DFT results

| formula | symmetry | system | theory | result |
|---|---|---|---|---|
| cubic VF3 | Pm-3m, no. 221 | - | optB88-vdW | electronic density of states near the Fermi level (within about 0.2 eV) 0.733 states/eV per atom; mean carrier speed at the Fermi energy 1.940 10⁵ m/s; spin polarisation near the Fermi level 100 %; largest atomic spin magnetic moment 1.831 Bohr magnetons |
| SrAgZn2Ga | Imm2 | on the lattice of SrMgZn2Ga | PBEsol | electronic density of states near the Fermi level (within about 0.2 eV) 0.529 states/eV per atom; direction-averaged ωp 6.023 eV; orientation-averaged ρλ product 10.69 10⁻¹⁶ Ω m² |
| HfNi2Si3 | P-4m2 | - | PBEsol | electronic density of states near the Fermi level (within about 0.2 eV) 0.353 states/eV per atom; shear modulus (VRH average) 50.02 GPa; Young's modulus (Voigt–Reuss–Hill average) 135.5 GPa; elastic stiffness constant C11 257.6 GPa; elastic stiffness constant C12 89.54 GPa; elastic stiffness constant C13 113.8 GPa |
| tetragonal ScMgPt2Al | I-4m2, no. 119 | - | HSE06 | electronic density of states near the Fermi level (within about 0.2 eV) 0.416 states/eV per atom |
| tetragonal Pt2Cu | I4/mmm, no. 139 | - | PBEsol | electronic density of states near the Fermi level (within about 0.2 eV) 1.237 states/eV per atom; mean carrier speed at the Fermi energy 3.481 10⁵ m/s; direction-averaged ωp 6.643 eV; in-plane Drude plasma frequency 7.170 eV; c-axis unscreened plasma energy 5.439 eV; orientation-averaged ρλ product 5.503 10⁻¹⁶ Ω m² |
| tetragonal MoCo | P4/mmm, no. 123 | +2% biaxial strain in (001), no Poisson relaxation | TPSS | electronic density of states near the Fermi level (within about 0.2 eV) 0.711 states/eV per atom; mean carrier speed at the Fermi energy 4.804 10⁵ m/s; strain energy Es 19.33 meV atom⁻¹; mean in-plane stress (negative in compression) 11.82 GPa |
| L12 TaIr3 | Pm-3m, no. 221 | at 8 GPa | r2SCAN | electronic density of states near the Fermi level (within about 0.2 eV) 0.301 states/eV per atom; mean carrier speed at the Fermi energy 6.869 10⁵ m/s |
| orthorhombic Co4Ni | Immm, no. 71 | ε_biax = -1.2% in the (100) plane | LDA | electronic density of states near the Fermi level (within about 0.2 eV) 1.172 states/eV per atom; spin polarisation near the Fermi level -70.30 %; largest atomic spin magnetic moment 1.580 Bohr magnetons |